DFT results

| Compound | Space group | Case | Theory | Remark | Result |
|---|---|---|---|---|---|
| Hf4PtGa3 | Pmm2 | neutral Ga-on-Pt antisite, 32-atom cell | DFT-LDA | - | electronic DOS in a window of about ±0.4 eV centered on the Fermi energy 0.624 states/eV per atom |
| LaPd4Se2 | P42/mnm | Te substituting for Se, 1 in 8 | HISS | - | electronic DOS in a window of about ±0.4 eV centered on the Fermi energy 0.325 states/eV per atom |
| CoNb3S6 | P6322 | Cd substituting for Co, 1 in 4 | DFT (PBEsol) | - | electronic DOS in a window of about ±0.4 eV centered on the Fermi energy 0.440 states/eV per atom |
| ScTi2InC | P4/mmm | neutral C interstitial, 30-atom cell | r²SCAN+SOC | - | electronic DOS in a window of about ±0.4 eV centered on the Fermi energy 0.575 states/eV per atom |
| MoSi2-type PdTi2 | - | tungsten incorporated on the titanium sublattice, 1/18 substitution | SCAN+rVV10 | - | electronic DOS in a window of about ±0.4 eV centered on the Fermi energy 0.740 states/eV per atom |
| AlCuIrRu | P4mm | - | vdW-DF2 | - | electronic DOS in a window of about ±0.4 eV centered on the Fermi energy 0.769 states/eV per atom |
| In6AuNiPt4La6 | P-62m | - | WC | - | electronic DOS in a window of about ±0.4 eV centered on the Fermi energy 0.658 states/eV per atom |
| In3La9N2 | P-3m1 | - | HSE12s | - | electronic DOS in a window of about ±0.4 eV centered on the Fermi energy 0.653 states/eV per atom |
| MoFe2Al | Fm-3m | Pb substituting for Mo, 1 in 8 | DFT-LDA | not the ground state | electronic DOS in a window of about ±0.4 eV centered on the Fermi energy 0.966 states/eV per atom; spin polarisation in the vicinity of the Fermi level 26.60 %; total magnetic moment per cell 5.156 μB; highest spin moment of any atom 0.482 μB |
| PbMgCs2As2 | P-4m2 | - | WC | - | electronic DOS in a window of about ±0.4 eV centered on the Fermi energy 0.208 states/eV per atom |
| Ni5Rh2Ir | I4/mmm | - | r2SCAN meta-GGA | - | electronic DOS in a window of about ±0.4 eV centered on the Fermi energy 1.208 states/eV per atom; spin polarisation in the vicinity of the Fermi level -42.62 %; highest spin moment of any atom 0.960 μB |
| RhSrGe3 | I4mm | - | HSE06 hybrid DFT | - | electronic DOS in a window of about ±0.4 eV centered on the Fermi energy 0.318 states/eV per atom |